DFT results

Formula	Space group	Theory	Theoretical band gap [eV]
Cu3AlGeS5	P1	DD-RSH-CAM with spin-orbit coupling	2.17